DFT results

r²SCAN+U predicts that Co₃SCl₄ (I2₁2₁2₁) has a highest magnetic moment on any atom of 2.55 Bohr magnetons, a magnetization of 0.00 T and an energy gain of the FM state over the most stable alternative spin configuration of -45 meV per magnetic atom.

Measurements on Co2Si (Pnma) find a density of 7.43 g/cm³ (orthorhombic). DFT (r2SCAN) gives orthorhombic dicobalt silicide a D_calc of 7.74 g cm⁻³, a cohesion energy of 5.02 eV/atom and a density of states at the Fermi energy of 0.47 per eV per atom.

r²SCAN+rVV10 predicts that Cs₂CaYBr₆ (R3m) has an E_f of -2.1 eV/atom.

r²SCANh predicts that NaBaLa₃O₆ (R3̄c) has a volume per atom of 16 Å³ per atom.

r²SCAN+rVV10 gives La3O4Br (Cmcm) an E_f of -3.6 eV/atom.

hybrid DFT (HSE06) predicts that KTe₄ (R3̄) has a calculated minimum vertical gap between the valence and conduction bands of 0.70 eV.

DFT-PBEsol gives LaNi₉Si₄ (I4/mcm) a D_calc of 7.57 g cm⁻³ and a density of states at the Fermi energy of 0.71 per eV per atom.

DFT (r2SCAN) gives MgRu (Pm-3m) a D_calc of 6.84 g cm⁻³ and a cohesion energy of 3.75 eV/atom.

DFT (r2SCAN) predicts that CaZnGe (P6̄m2) has a D_calc of 4.52 g cm⁻³, an energy above the lowest-energy combination of other phases of 19 meV atom⁻¹, a cohesion energy of 3.08 eV/atom and a density of states at the Fermi energy of 0.27 per eV per atom.

r²SCAN+U predicts that LiMnF4 (P1) has an E_f of -2.9 eV/atom.

DFT (r2SCAN) gives the (110) surface plane of V₄Al (I4/mmm) a surface energy per unit area of 2.3 J m-2.

r²SCAN+rVV10 predicts that K₂TiBrCl₅ (I4mm) has an E_f of -2.1 eV/atom.